PET-MAD-S 1.6 (machine-learned potential) predicts that Cs2Cd2Br3Cl3 (No. 166) (1 + 1 superlattice) has a bulk elastic modulus of 30 GPa.

PET-OMat-S (machine-learned potential) gives Zr6AlSn (No. 200) a bulk elastic modulus of 93 GPa.

rVV10 predicts that WMoS4 (No. 187) has a bulk elastic modulus of 59 GPa.

MACE-MPA-0 (machine-learned potential) predicts that FePtPdNi (No. 47) has a bulk elastic modulus of 193 GPa.